Task: estimate the r²SCAN+U result for Ni3O3(OH) [C2/m].
Answer: largest local moment 1.66 μ_B, magnetization 0.16 T and energy of the lowest non-ferromagnetic order relative to the ferromagnetic state -73.3 meV per magnetic atom

Task: estimate the r²SCAN+rVV10 result for Li4Ni3Mn3O10 [P-1].
Answer: largest local moment 3.14 μ_B, magnetization 0.00 T and energy of the lowest non-ferromagnetic order relative to the ferromagnetic state -33 meV per magnetic atom

Q: What does DFT (r2SCAN) give for TiAuSn [F-43m]?
A: The largest local moment is 0.89 μ_B, the magnetization is 0.18 T, the magnitude of the spin polarization at the Fermi level is 94 % and the energy of the lowest non-ferromagnetic order relative to the ferromagnetic state is 6 meV per magnetic atom.

Q: What does DFT (r2SCAN) give for W4MnB5 [Cmcm] (remark: the magnetic order is undecided)?
A: The largest local moment is 2.69 μ_B, the magnetization is 0.00 T, the magnitude of the spin polarization at the Fermi level is 0.0 % and the energy of the lowest non-ferromagnetic order relative to the ferromagnetic state is -1 meV per magnetic atom.

Task: estimate the DFT (r2SCAN) result for Lu12Ni5Pd2 [Imm2].
Answer: largest local moment 0.11 μ_B, magnetization 0.10 T, magnitude of the spin polarization at the Fermi level 3 % and energy of the lowest non-ferromagnetic order relative to the ferromagnetic state 8 meV per magnetic atom

Task: estimate the r²SCAN+U result for potassium manganese trichloride [Pnma] (remark: the magnetic order is undecided).
Answer: largest local moment 4.44 μ_B, magnetization 0.00 T and energy of the lowest non-ferromagnetic order relative to the ferromagnetic state 0.0 meV per magnetic atom
In experiments on it, the ordered moment is 4.6 μB (α, for Mn).

Task: estimate the r²SCAN+rVV10 result for molybdenum(III) bromide [R-3c].
Answer: largest local moment 2.05 μ_B, magnetization 0.00 T and energy of the lowest non-ferromagnetic order relative to the ferromagnetic state -33 meV per magnetic atom

Task: estimate the DFT (PBE) result for CrAsTe [P213].
Answer: largest local moment 2.82 μ_B, magnetization 0.54 T and energy of the lowest non-ferromagnetic order relative to the ferromagnetic state 69 meV per magnetic atom

Task: estimate the DFT (r2SCAN) result for Mn6Pt9Ga4 [P4/mmm].
Answer: largest local moment 4.06 μ_B, magnetization 0.00 T, magnitude of the spin polarization at the Fermi level 0.0 % and energy of the lowest non-ferromagnetic order relative to the ferromagnetic state -145.6 meV per magnetic atom

Task: estimate the DFT (r2SCAN) result for Co2TaGa [Fm-3m].
Answer: largest local moment 1.16 μ_B, magnetization 0.45 T, magnitude of the spin polarization at the Fermi level 100 % and energy of the lowest non-ferromagnetic order relative to the ferromagnetic state 130 meV per magnetic atom

Q: What does hybrid DFT (HSE06) give for cubic perovskite thallium manganese trichloride?
A: The largest local moment is 4.47 μ_B, the magnetization is 0.00 T and the energy of the lowest non-ferromagnetic order relative to the ferromagnetic state is -44 meV per magnetic atom.
When TlMnCl3 (phase not stated) is measured, the ordered moment is 4.7 μB (for Mn, 4.2 K, neutron diffraction).

Task: estimate the DFT (r2SCAN) result for Zr3Ti3P2S4 [P3m1] (remark: the magnetic order is undecided).
Answer: largest local moment 0.26 μ_B, magnetization 0.09 T, magnitude of the spin polarization at the Fermi level 68 % and energy of the lowest non-ferromagnetic order relative to the ferromagnetic state -0.1 meV per magnetic atom

Task: estimate the r²SCAN+U result for SrCr2O4 [P21/m].
Answer: largest local moment 2.43 μ_B, magnetization 0.00 T and energy of the lowest non-ferromagnetic order relative to the ferromagnetic state -30 meV per magnetic atom

Q: What does r²SCAN+U give for Li3CoFe3O8 [P1]?
A: The largest local moment is 3.67 μ_B, the magnetization is 0.00 T and the energy of the lowest non-ferromagnetic order relative to the ferromagnetic state is -369 meV per magnetic atom.

Q: What does DFT (r2SCAN) give for Zr6Fe17Ir6 [Fm-3m]?
A: The largest local moment is 3.01 μ_B, the magnetization is 1.23 T, the magnitude of the spin polarization at the Fermi level is 42 % and the energy of the lowest non-ferromagnetic order relative to the ferromagnetic state is 85 meV per magnetic atom.

Q: What does DFT (r2SCAN) give for double perovskite Dy2CoTiO6 (remark: 4f moments left out)?
A: The largest local moment is 2.54 μ_B, the magnetization is 0.00 T and the energy of the lowest non-ferromagnetic order relative to the ferromagnetic state is -10 meV per magnetic atom.

Task: estimate the DFT (r2SCAN) result for Eu2HF3 [Pn-3m].
Answer: largest local moment 6.75 μ_B, magnetization 1.69 T and energy of the lowest non-ferromagnetic order relative to the ferromagnetic state 6 meV per magnetic atom

Task: estimate the r²SCAN+U result for Mn2ScMoO6 [P1].
Answer: largest local moment 4.12 μ_B, magnetization 0.00 T and energy of the lowest non-ferromagnetic order relative to the ferromagnetic state -24 meV per magnetic atom

Task: estimate the r²SCAN+U result for Ag3Co2F7 [Fmm2].
Answer: largest local moment 2.61 μ_B, magnetization 0.00 T and energy of the lowest non-ferromagnetic order relative to the ferromagnetic state -46 meV per magnetic atom

Q: What does DFT (r2SCAN) give for CaCu6O8 [Pm-3] (remark: the magnetic order is undecided)?
A: The largest local moment is 0.27 μ_B, the magnetization is 0.00 T, the magnitude of the spin polarization at the Fermi level is 0.0 % and the energy of the lowest non-ferromagnetic order relative to the ferromagnetic state is -3.8 meV per magnetic atom.

Task: estimate the DFT (PBE) result for Na5CoO4 [Pmmn].
Answer: largest local moment 2.63 μ_B, magnetization 0.32 T, magnitude of the spin polarization at the Fermi level 100 % and energy of the lowest non-ferromagnetic order relative to the ferromagnetic state 1 meV per magnetic atom

Q: What does DFT (r2SCAN) give for MnTcF6 [P42nm]?
A: The largest local moment is 4.17 μ_B, the magnetization is 0.00 T and the energy of the lowest non-ferromagnetic order relative to the ferromagnetic state is -29.7 meV per magnetic atom.

Task: estimate the r²SCAN+U result for MnFe4O8 [C2/m].
Answer: largest local moment 3.91 μ_B, magnetization 0.25 T and energy of the lowest non-ferromagnetic order relative to the ferromagnetic state -227 meV per magnetic atom

Q: What does r²SCAN+U give for Ni3Cr2O8 [R-3m] (remark: the magnetic order is undecided)?
A: The largest local moment is 1.67 μ_B, the magnetization is 0.34 T, the magnitude of the spin polarization at the Fermi level is 100 % and the energy of the lowest non-ferromagnetic order relative to the ferromagnetic state is -1.5 meV per magnetic atom.

Task: estimate the DFT (r2SCAN) result for cupric metaphosphate [Pbam].
Answer: largest local moment 0.73 μ_B, magnetization 0.00 T and energy of the lowest non-ferromagnetic order relative to the ferromagnetic state -13 meV per magnetic atom

Task: estimate the DFT (r2SCAN) result for MnCr2TiS6 [R3].
Answer: largest local moment 4.13 μ_B, magnetization 0.07 T and energy of the lowest non-ferromagnetic order relative to the ferromagnetic state -28.7 meV per magnetic atom

Task: estimate the DFT (PBE) result for LiPuSb [P63/mmc].
Answer: largest local moment 5.40 μ_B, magnetization 0.99 T, magnitude of the spin polarization at the Fermi level 94 % and energy of the lowest non-ferromagnetic order relative to the ferromagnetic state 121 meV per magnetic atom

Task: estimate the DFT (r2SCAN) result for MnFeGaSe4 [I-4].
Answer: largest local moment 4.11 μ_B, magnetization 0.00 T and energy of the lowest non-ferromagnetic order relative to the ferromagnetic state -233 meV per magnetic atom

Task: estimate the DFT (r2SCAN) result for Li2Mn5Ga5 [P4/mmm].
Answer: largest local moment 3.67 μ_B, magnetization 0.26 T, magnitude of the spin polarization at the Fermi level 4 % and energy of the lowest non-ferromagnetic order relative to the ferromagnetic state -79 meV per magnetic atom

Task: estimate the r²SCAN+rVV10 result for BaCrS2 [P4/nmm].
Answer: largest local moment 3.28 μ_B, magnetization 0.00 T, magnitude of the spin polarization at the Fermi level 0.0 % and energy of the lowest non-ferromagnetic order relative to the ferromagnetic state -5 meV per magnetic atom

Task: estimate the r²SCAN+U result for MgMnTi2O6 [R3].
Answer: largest local moment 4.14 μ_B, magnetization 0.00 T and energy of the lowest non-ferromagnetic order relative to the ferromagnetic state -2 meV per magnetic atom

Q: What does DFT (r2SCAN) give for YMn2PdO6 [Cmmm]?
A: The largest local moment is 3.11 μ_B, the magnetization is 0.73 T, the magnitude of the spin polarization at the Fermi level is 100 % and the energy of the lowest non-ferromagnetic order relative to the ferromagnetic state is 14 meV per magnetic atom.